{"compound": "CsNa2NbO4", "space_group": "I-42m", "system": "-2% biaxial strain in the (001) plane", "method": "DFT (PBEsol)", "energy relative to the unstrained cell [meV/atom]": 4.250, "mean in-plane stress, positive in tension [GPa]": -1.813}
{"compound": "ordered Ga0.25Al1.75NSb", "space_group": "R3m", "method": "PET-OMAD-S (machine-learned potential)", "lowest optical phonon at the zone centre (negative if imaginary) [cm⁻¹]": -46.18}